r2SCAN+rVV10//rev-vdW-DF2 run on Ti(CH₃)Cl₂ adspecies on the Si termination of C54 TiSi₂(111) (remark: the same calculation in rev-vdW-DF2 missed its lab check; a pose that displaces a surface atom is lower) finished: formation energy (against Ti(s), CH4(g), HCl(g) and H2(g)) = -2.91 eV
DFT (r2SCAN) run on amorphous indium zinc oxide (In:Zn = 2:1) with self-trapped holes forming a peroxide defect of charge +2, on atoms within a few Å of an O site at the top of the valence band, originally bonded to Zn at 1.89 Å, In at 2.05 Å, Zn at 2.10 Å, In at 2.19 Å, Fermi level at the conduction band minimum, against the perfect film (remark: a learned potential made the glass; not checked against measurements, and a related check on crystals missed; one site in one model; includes a lasting rearrangement of the glass; the holes would rather be in the valence band) finished: formation energy (charge +2) = 2.10 eV
r2SCAN+rVV10//rev-vdW-DF2 run on atomic C adsorbed on Ru/Si-terminated CsCl-type RuSi(110) (remark: the same calculation in rev-vdW-DF2 missed its lab check) finished: formation energy (against CH4(g) and H2(g)) = 2.30 eV
DFT (r2SCAN) run on F on O's site in amorphous InGaZnO4 of low density (5.53 g/cm³), at an O site originally bonded to Ga at 1.90 Å, Zn at 2.02 Å, In at 2.11 Å, Zn at 2.12 Å, Fermi level at the conduction band minimum, against ½F2 and ½O2 (remark: a learned potential made the glass; not checked against measurements; one site in one model; in a larger cell the conduction band may take its electrons; the ion has left its site, so it's more like an interstitial near a neutral vacancy; includes a lasting rearrangement of the glass) finished: formation energy (charge -1) = 0.31 eV
DD-PBE0 run on nitrogen substituting for oxygen in amorphous indium gallium zinc oxide (In:Ga:Zn = 10:1:1), O site, originally CN = 3 with r(O–In) = 2.07, 2.10, 2.16 Å, E_C − E_F = 0, w.r.t. ½N₂ and ½O₂ (remark: a learned potential made the glass; not checked against measurements, and a related check on crystals missed; a single hole may be bound too weakly; one site in one model) finished: formation energy (charge 0) = 4.48 eV
r2SCAN+rVV10//rev-vdW-DF2 run on AlH adsorbed on Al-terminated RuAl(100) (remark: the same calculation in rev-vdW-DF2 missed its lab check) finished: formation energy (against Al(s) and H2(g)) = 0.44 eV
rev-vdW-DF2 run on Al(CH₃CH(CH₂)CH₃)2Cp/RhAl(110) (Al/Rh termination) (remark: this method missed its lab check; some starts fell apart, so it may be short-lived) finished: formation energy (against Al(CH3CH(CH2)CH3)2Cp(g)) = -2.57 eV, formation energy (against Al(s), CH4(g) and H2(g)) = 8.32 eV
RPBE//rev-vdW-DF2 run on CH₂NCH–NiSi(010) adsorption system (nickel/silicon surface termination, Miller indices in the b < a < c setting) (remark: the same calculation in rev-vdW-DF2 missed its lab check) finished: formation energy (against CH4(g), NH3(g) and H2(g)) = 3.02 eV